According to HSE06, InZn₂PN₄ (space group No. 7) has a calculated band gap of 3.0 eV. According to HSE06, IrSc₇La₈O₂₄ (space group No. 2) has a calculated band gap of 4.1 eV.